Calculated properties

Q: What does DFT (r2SCAN) give for Fe on Al's site in zinc-blende AlP (space group F-43m)?
A: The iron Bader net charge at a total defect charge of 0 is 0.96 e and the iron Bader net charge at a total defect charge of -1 is 0.82 e.

Q: What does DFT (r2SCAN) give for aluminum-site iron in ordered Sc₀.₁₂₅Al₀.₈₇₅N (space group Cm) (ordered compound, not a random alloy, Wyckoff site 2a, 4 × N at d_avg = 1.91 Å)?
A: The iron Bader net charge at a total defect charge of +3 is 1.56 e, the iron Bader net charge at a total defect charge of +2 is 1.55 e, the iron Bader net charge at a total defect charge of +1 is 1.54 e, the iron Bader net charge at a total defect charge of 0 is 1.51 e, the iron Bader net charge at a total defect charge of -1 is 1.16 e and the iron Bader net charge at a total defect charge of -2 is 0.70 e.